DFT results

CoSn (P6_3/mmc) by r²SCAN -> abs(m_spin) on Co (SOC) 1.35 Bohr magnetons